Calculated properties

Within r²SCAN, TaPt2 in Cmcm (+4.5% shear strain between [001] and [100]) is found to have a lowest optical phonon at the zone centre (negative if imaginary) of 50.21 cm⁻¹. Within GGA-PBEsol, AuCu2SbS4 in I-42m is found to have a lowest optical phonon at the zone centre (negative if imaginary) of 10.46 cm⁻¹. Ga5AlP4As2 in P3m1 (-1% uniaxial strain along [11-20]) was studied in PET-OMat-S (machine-learned potential) (remark: without LO-TO splitting), where its top optical phonon equals 430 cm⁻¹. Ga3AlN3As in P3m1 was studied in WC, where its density of states within about 0.2 eV of the Fermi level equals 0.150 states/eV per atom. Within PET-MAD-S 1.6 (machine-learned potential), TaIr in P4/mmm (remark: without LO-TO splitting) is found to have a top optical phonon of 142 cm⁻¹. Within TASK, HgBiAs in R3m is found to have a density of states within about 0.2 eV of the Fermi level of 0.176 states/eV per atom and a mean Fermi velocity of 7.285 10⁵ m/s. Sc2ZrS4 in Cmmm was studied in HSE12s, where its calculated band gap equals 0.00 eV. Within vdW-DF-cx, W3Mn in Cmmm is found to have an energy of formation of 0.08 eV per atom. Within HSE, RbPN2 in Fd-3m (remark: doubtful) is found to have a hole mass (harmonic mean over directions) of 0.673 m_e. Within HLE17, GaAlB2As3P in Pm is found to have a hole mass (harmonic mean over directions) of 0.223 m_e. Within GGA-PBEsol, Al6ZrSn in Amm2 is found to have an energy of formation of -0.12 eV per atom. Within DD-PBE0, SnPt2S4Se2 in P3m1 (+3% uniaxial strain along [1-100], other dimensions held) is found to have a calculated smallest direct gap of 1.289 eV. Sc3As2S in Immm (at 5 GPa) was studied in MS-B86bl, where its volume equals 18.9 Å³ per atom. Tl2SnMg2Te4 in C2/m was studied in GGA-PBEsol (remark: doubtful), where its static permittivity equals 47.0. HgGa4Bi4Te in R3m was studied in GGA-PBEsol, where its lowest optical phonon at the zone centre (negative if imaginary) equals 19.14 cm⁻¹. Within r²SCAN, SnGe2N4 in Imma (+1.5% biaxial strain in the (010) plane, other dimensions held) is found to have a mean distance to the nearest neighbour of 1.980 Å, a shortest distance from N to its first shell of neighbours of 1.910 Å and a longest distance from N to its first shell of neighbours of 2.161 Å. Hf2As3S in P4mm was studied in r²SCAN, where its density of states within about 0.2 eV of the Fermi level equals 0.172 states/eV per atom, its Drude plasma energy (mean over directions) equals 5.218 eV, its Drude plasma energy (in the basal plane) equals 6.340 eV, its Drude plasma energy (along c) equals 1.135 eV, its resistivity times mean free path, ρλ (mean over directions) equals 20.16 10⁻¹⁶ Ω m² and its resistivity times mean free path, ρλ (in the basal plane) equals 13.78 10⁻¹⁶ Ω m². Within r²SCAN, rutile-type IrO2 (-2% uniaxial strain along [100]) is found to have a density of states within about 0.2 eV of the Fermi level of 0.478 states/eV per atom, an energy relative to the unstrained cell of 1.328 meV/atom and a uniaxial stress, positive in tension of -1.992 GPa. Within GGA-PBEsol, Pb2MgS3 in P-3m1 (remark: doubtful) is found to have a static permittivity of 56.2. LaTeBr in P4/nmm (on the lattice of LaTeCl) was studied in LC-ωPBE, where its calculated band gap equals 5.26 eV. Within GGA-PBEsol, Mg2PbZnSe4 in I-42m is found to have a mean electron mass of 0.52 electron masses. Kr in P63/mmc (at 1 GPa) was studied in vdW-DF3-opt1, where its volume equals 37.0 Å³ per atom. Ru2Ga3 in I4/mmm (+0.75% uniaxial strain along [100]) was studied in MACE-MPA-0 (machine-learned potential), where its energy relative to the unstrained cell equals 0.449 meV/atom and its uniaxial stress, positive in tension equals 1.337 GPa. Within PET-OMat-S (machine-learned potential), InGa2Al2P5 in R3m is found to have a volume of 21.9 Å³ per atom. CaBeSbH in P3m1 was studied in GGA-PBEsol, where its shear modulus (Hill average) equals 43.52 GPa, its Young's modulus (Hill average) equals 103.8 GPa, its elastic constant C11 equals 138.7 GPa, its elastic constant C12 equals 32.67 GPa and its elastic constant C13 equals 24.62 GPa. Sc2CoIn in P4/mmm (-1.5% biaxial strain in the (100) plane) was studied in GGA-PBEsol, where its lowest optical phonon at the zone centre (negative if imaginary) equals 107.2 cm⁻¹. Within optB88-vdW, AsNS2F6 in C2/m is found to have a calculated band gap of 2.24 eV. WRu2Li in Fm-3m was studied in revTPSS, where its density of states within about 0.2 eV of the Fermi level equals 0.740 states/eV per atom and its mean Fermi velocity equals 4.052 10⁵ m/s. In3Al2P3As2 in R3m was studied in r²SCAN, where its mean electron mass equals 0.10 electron masses. Within PET-OMAD-S (machine-learned potential), PbSnS2 in P4/mmm is found to have a volume of 24.7 Å³ per atom. Within MACE-MPA-0 (machine-learned potential), CuAgAl2O4 in I-4 is found to have a highest zone-centre vibration of the computed cell of 761.0 cm⁻¹. CsC2N2Br in R-3m was studied in r²SCAN, where its energy of formation equals 0.00 eV per atom.